DFT results

With HISS, we obtain for hexagonal Cd12Gd3La (P-6m2) (remark: doubtful: it includes the strain energy of another functional's geometry) an energy of mixing from GdCd3 and LaCd3 in the P63/mmc structure of 5.348 meV/atom.